Simulation summary

Ga2In2La2O [#139]
functional: r²SCAN
average volume per atom: 24.7 Å³/atom

TaGeW2Si2 [Amm2], at 15 GPa
functional: HSE
average volume per atom: 14.1 Å³/atom

As2In4NP [#156]
functional: r²SCAN
average volume per atom: 24.4 Å³/atom

Al2O7W2 [#12], 2.5 GPa
functional: HSE03
remark: doubtful: the cell's symmetry or starting geometry may have kept it from a lower structure
average volume per atom: 10.7 Å³/atom